r²SCAN, harmonic run on SrIr2P2 (No. 154) finished: lowest zone-center optical phonon frequency from r2SCAN (imaginary modes shown as negative) = 98 cm⁻¹, r2SCAN maximum zone-center phonon frequency without the nonanalytic correction = 492 cm⁻¹, DFT (r2SCAN) frequency of the lowest-lying period-doubling lattice mode (imaginary taken as negative) = 51 cm⁻¹, frequency of the leading phonon instability in r²SCAN (negative, 0 if no mode is unstable) = 0 cm⁻¹, r²SCAN maximum phonon frequency ω_max = 510 cm⁻¹, r²SCAN mean phonon frequency = 223 cm⁻¹